Relaxed structures from a DFT study of P on N's site in ScAl7N8 (Cm)

They can include metastable forms and reference structures, such as a clean host or a free molecule. Learned potentials proposed many of the starting structures, and made any amorphous part.

A periodic cell (Al28N31PSc4, charge -2), relaxed in DD-RSH-CAM with forces of up to 0.13 eV/Å left:
64
Lattice="-5.0116 6.3218 5.4805 5.0116 6.3218 -5.4805 -5.0257 6.3218 -5.484" pbc="T T T"
Al 0.043 11.034 -8.173
N -0.699 9.52 -7.437
Al -2.446 12.642 -7.357
Al -2.544 9.46 -7.311
N -0.535 12.642 -7.336
Al -2.544 15.824 -7.31
Sc 0.061 9.309 -5.543
Al -4.979 9.526 -5.454
N -3.066 9.473 -5.497
N 2.153 9.567 -5.454
N -2.906 12.642 -5.535
Al -4.979 15.758 -5.454
N -3.066 15.811 -5.497
Sc -4.967 12.642 -5.447
Al -2.406 11.037 -4.644
N -0.539 11.102 -4.591
Al -2.406 14.247 -4.644
Al -2.597 7.885 -4.519
N -5.479 8.051 -4.458
N -5.566 11 -4.463
N -5.566 14.284 -4.463
N -5.479 17.233 -4.458
N -0.754 7.803 -4.441
Al 2.703 8.154 -4.402
N -3.021 11.024 -2.868
N -3.022 14.26 -2.868
Al 0.042 11.042 -2.824
N -3.089 4.722 -2.665
N 1.907 4.718 -2.7
Al -0.015 4.768 -2.749
Al -4.968 7.927 -2.693
N -3.088 7.918 -2.665
Al -0.015 7.872 -2.75
N 1.907 7.922 -2.699
Al -4.964 11.039 -2.633
Al -4.964 14.246 -2.636
Al -2.379 12.642 -2.188
N -0.524 12.642 -2.079
N -5.712 9.441 -1.957
N -0.611 6.32 -1.89
Al -7.584 12.643 -1.853
N -5.721 12.644 -1.907
Al -2.432 3.124 -1.813
N -0.521 3.152 -1.832
Al -2.493 6.32 -1.814
Al -2.431 9.516 -1.813
N -0.52 9.489 -1.832
Sc -4.95 9.653 -0.062
Al -4.976 6.32 0.005
N -3.019 6.321 0.024
N -2.858 9.396 0.026
N -8.098 12.642 -0.012
Al -5.287 12.641 -0.042
P -3.003 12.643 -0.029
Sc -0.228 12.642 -0.041
N -5.55 7.86 0.889
Al -2.42 4.775 0.955
Al -2.42 7.866 0.954
Al -7.61 11.077 0.962
N -5.766 11.158 1.04
Al -2.308 10.81 1.078
N -3.096 4.734 2.728
Al -4.97 7.92 2.656
N -3.096 7.906 2.728
